Computed values

Task: estimate the LDA result for Cd3Zn3Se2Te4 (Cm) (remark: doubtful: the gap is so narrow that the bands may be inverted).
Answer: CBM effective mass 0.05 m₀

Task: estimate the r2SCAN result for NbNiCuAl (P63mc) (lattice parameters set to ZrNiCuAl values).
Answer: mean distance to the closest neighbouring atom 2.538 Å and average distance from the Nb site to its 14 nearest neighbors 2.888 Å

Task: estimate the PET-MAD-S 1.6 (machine-learned potential) result for HgGeF6 (R-3).
Answer: G_VRH 11.20 GPa, Hill-averaged Young's modulus 29.69 GPa, elastic stiffness constant C11 43.01 GPa, elastic stiffness constant C12 12.34 GPa, elastic stiffness constant C13 24.55 GPa and elastic stiffness constant C33 53.44 GPa

Q: What does SevenNet-l3i5 (machine-learned potential) give for TaNbW3 (I4mm)?
A: The E_form is -0.12 eV atom⁻¹.

Task: estimate the HSE06 result for Cu2Ga2STe3 (C2).
Answer: lowest ω_opt(Γ) (< 0 if imaginary) 61.24 1/cm

Q: What does optPBE-vdW give for SrPdSi (P63/mmc) (remark: without LO-TO splitting)?
A: The highest Γ-point phonon frequency is 284 1/cm.

Q: What does PBEsol+SOC give for SrCrF6 (R-3m)?
A: The DOS within ~0.2 eV of EF is 0.844 states/eV per atom, the largest local spin magnetic moment μ_spin is 1.910 μ_B and the largest single-atom μ_orb (magnitude) is 0.126 μ_B.

Task: estimate the HSE06 result for MgAg2SiS4 (I-4).
Answer: calculated VBM–CBM gap 2.97 eV